## single Ru adatom on a pseudomorphic Ru monolayer on Ta(110)
r²SCAN+rVV10 results
remark: not checked against measurements; the adatom is partly embedded, or the surface buckles under it; the slab's magnetism may be an artefact; the clean slab's structure differs between functionals; the added element's arrangement is assumed
lowest hopping diffusion barrier: 0.492 eV

## single adatom of Cu on W(110) with one quarter of its top-layer sites taken by Sb
RPBE results
remark: not checked against measurements; the added element's arrangement is assumed
lowest hopping diffusion barrier: 0.619 eV
exchange diffusion barrier with a surface atom: 0.727 eV

## isolated Al adatom on Al(111) with 0.25 ML of Ge substituted into the surface layer
RPBE results
remark: not checked against measurements; the added element's arrangement is assumed
lowest hopping diffusion barrier: 0.110 eV
exchange diffusion barrier with a surface atom: 0.171 eV

## isolated Rh adatom on single-layer MoS2
DFT (PBEsol) results
remark: the same calculation in r2SCAN+rVV10 missed its lab check on barriers
lowest hopping diffusion barrier: 0.869 eV